{"formula": "HfCrCa2O6", "sg": "P2_1/c", "xc": "r2SCAN+U", "B0 [GPa]": 183}
{"formula": "NiCaF4", "sg": "C2/c", "xc": "r2SCAN+U", "average volume of calcium atoms by Bader partitioning [Å^3]": 11.3, "average volume of nickel atoms by Bader partitioning [Å^3]": 9.5, "average volume of fluorine atoms by Bader partitioning [Å^3]": 13.1}
{"formula": "NpThNa2N4", "sg": "P2/m", "xc": "r2SCAN shifted to the HSE06 gap", "calculated absorption onset energy minus bandgap [eV]": 0.56, "direct absorption onset at α = 10 μm⁻¹ [eV]": 2.92, "direct-transition absorption coefficient α(589 nm) [per μm]": 0.0071, "ideal solar cell efficiency η (thickness L = 0.5 μm, direct absorption) [%]": 10.2}
{"formula": "Rb2PBr5", "sg": "I4mm", "xc": "r2SCAN+rVV10", "main component Vzz of the EFG tensor at Rb [×10²¹ V/m²]": -0.90, "EFG asymmetry parameter η at the Rb site": 0.82, "magnitude of e²qQ/h at the Rb site [MHz]": 2.90, "highest Rb NQR frequency [MHz]": 1.61, "main component Vzz of the EFG tensor at P [×10²¹ V/m²]": -4.12, "EFG asymmetry parameter η at the P site": 0.00}
{"formula": "Tl2OsBr2Cl4", "sg": "C2/m", "case": "189Os Mössbauer spectrum", "xc": "r2SCAN+rVV10", "Os IS (vs. 189Ir source) [mm/s]": 0.95}
{"formula": "Ga3Ir2RhMg3", "sg": "P-62m", "xc": "DFT-r2SCAN", "B0 [GPa]": 134}
{"formula": "Nb2CrO6", "sg": "C2/c", "xc": "r2SCAN+U shifted to the HSE06 gap", "long-wavelength refractive index": 2.24, "electronic dielectric constant": 5.03, "n at 589 nm": 2.37, "birefringence in the long-wavelength limit": 0.159, "birefringence at a wavelength of 589 nm": 0.257, "Abbe no.": 9.2}
{"formula": "Co2Ti2Y", "sg": "I4/mmm", "xc": "DFT-r2SCAN", "shortest Co–Co distance [angstrom]": 2.24, "shortest Ti–Co bond length [angstrom]": 2.46, "shortest Y–Co bond length [angstrom]": 3.13}
{"formula": "Pd3IrSr2As4", "sg": "P-4m2", "xc": "DFT-r2SCAN", "partial DOS of Sr 4d states at EF per eV and Sr atom": 0.38, "partial DOS of Ir 5d states at EF per eV and Ir atom": 1.30, "partial DOS of Pd 4d states at EF per eV and Pd atom": 0.38, "partial DOS of As 4s states at EF per eV and As atom": 0.054, "partial DOS of As 4p states at EF per eV and As atom": 0.53}
{"formula": "C14H19CrNO2S2", "sg": "P-1", "xc": "r2SCAN+rVV10", "mean Bader effective charge QB of N [e]": -1.24, "mean Bader effective charge QB of H [e]": 0.04, "mean Bader effective charge QB of Cr [e]": 1.26, "mean Bader effective charge QB of C [e]": 0.13, "mean Bader effective charge QB of O [e]": -1.23, "mean Bader effective charge QB of S [e]": -0.10}
{"formula": "Rb2BeGeBr6", "sg": "R3", "xc": "r2SCAN+rVV10", "calculated minimum direct energy gap [eV]": 3.44}
{"formula": "Tl5AsS4Cl2", "sg": "Amm2", "xc": "r2SCAN+rVV10", "average volume of thallium atoms by Bader partitioning [Å^3]": 30.8, "average volume of arsenic atoms by Bader partitioning [Å^3]": 14.3, "average volume of sulfur atoms by Bader partitioning [Å^3]": 28.9, "average volume of chlorine atoms by Bader partitioning [Å^3]": 31.1}
{"formula": "AgY4Te3", "sg": "Cmmm", "xc": "r2SCAN+rVV10", "average volume per atom [Å³/atom]": 28.4}
{"formula": "ScTbTl2Te4", "sg": "P2/m", "xc": "r2SCAN+rVV10", "average volume per atom [Å³/atom]": 32.7}
{"formula": "CoNiS4", "sg": "P2/m", "xc": "r2SCAN+rVV10", "C46 [GPa]": -5.9}
{"formula": "Sc2ZrNi4Si4", "sg": "Immm", "xc": "DFT-r2SCAN", "plasma energy ħω_p [eV]": 2.84, "rms Fermi velocity ⟨v_F²⟩^(1/2) [×10⁵ m/s]": 2.94, "λ × ρ0 [×10⁻¹⁶ Ω m²]": 20.1, "lowest Drude plasma frequency [eV]": 2.30, "plasma frequency along the direction where it is highest [eV]": 3.60, "electrical resistivity times electron mean free path (ρ·λ) for transport along the best axis [×10⁻¹⁶ Ω m²]": 14.3}
{"formula": "Rb2ZnPt2O6", "sg": "C2/m", "xc": "r2SCAN shifted to the HSE06 gap", "long-wavelength refractive index": 2.13, "electronic dielectric constant": 4.54, "n at 589 nm": 2.21, "birefringence in the long-wavelength limit": 0.275, "birefringence at a wavelength of 589 nm": 0.320, "Abbe no.": 19}
{"formula": "BiRhGeO6", "sg": "P-31c", "xc": "DFT-r2SCAN", "B/G ratio": 1.87, "speed of longitudinal sound waves [km/s]": 5.56, "transverse elastic wave velocity vt [km/s]": 3.10, "mean sound velocity vm [km/s]": 3.45, "T_Debye [K]": 448, "glass limit of κ_lat [W/(m K)]": 1.2}
{"formula": "InIr4La2As3", "sg": "P-4m2", "xc": "DFT-r2SCAN", "B0 [GPa]": 154}
{"formula": "PdTbSb2", "sg": "P4/nmm", "xc": "DFT-r2SCAN", "unscreened intraband plasma energy [eV]": 4.61, "minimum unscreened ħω_p over polarizations [eV]": 2.94, "quasi-static Q_LSPR (−ε1/ε2) at 633 nm": 0.60, "absorptance averaged over the solar spectrum in the opaque limit [%]": 37, "light transmittance τv of a 10 nm layer [%]": 42, "average interband ε₂ between 800 and 2500 nm": 39}
{"formula": "Fe4Cr3", "sg": "I4/mmm", "xc": "DFT-r2SCAN", "maximum spin moment within an atomic sphere [Bohr magnetons]": 2.76}
{"formula": "Sc3Na3TeS8", "sg": "R-3m", "xc": "r2SCAN shifted to the HSE06 gap", "refractive index at 589 nm (E ⊥ c)": 3.24, "refractive index along the c axis at 589 nm": 2.57}
{"formula": "HgKF6", "sg": "P-1", "xc": "r2SCAN shifted to the HSE06 gap", "long-wavelength refractive index": 1.99, "electronic dielectric constant": 3.97, "n at 589 nm": 2.50, "birefringence in the long-wavelength limit": 0.393, "birefringence at a wavelength of 589 nm": 1.209, "direct absorption onset at α = 1 μm⁻¹ [eV]": 2.17}
{"formula": "InFe2BiO6", "sg": "R3", "xc": "r2SCAN+U", "mean Bader effective charge QB of Bi [e]": 1.98, "mean Bader effective charge QB of Fe [e]": 1.89, "mean Bader effective charge QB of In [e]": 1.95, "mean Bader effective charge QB of O [e]": -1.29}